Within r²SCAN, Ba2AuZnSn2 in P-6m2, No. 187 is found to have a shear modulus of 23.5 GPa, a Young's modulus of 59.6 GPa, a Poisson ratio of 0.27, a density of 6.68 g/cm³, a hydrostatic bulk modulus of 41.1 GPa and a universal anisotropy index of 0.17.
Within r²SCAN, Na6(PO4)2·H2O in C2/c, No. 15 is found to have a shear modulus of 29.1 GPa, a Young's modulus of 73.8 GPa, a Poisson ratio of 0.27, a density of 2.72 g/cm³, a hydrostatic bulk modulus of 52.3 GPa and a universal anisotropy index of 0.39.
Within r²SCAN, ordered Zr2Sn0.5Ge0.5C in P-6m2, No. 187 is found to have a shear modulus of 92.2 GPa, a Young's modulus of 228 GPa, a Poisson ratio of 0.24, a density of 6.96 g/cm³, a hydrostatic bulk modulus of 145 GPa and a universal anisotropy index of 0.05.
RuIr3O8 in Immm was studied in r²SCAN, where its shear modulus equals 108 GPa, its Young's modulus equals 287 GPa, its Poisson ratio equals 0.33, its density equals 10.6 g/cm³, its hydrostatic bulk modulus equals 283 GPa and its universal anisotropy index equals 3.1.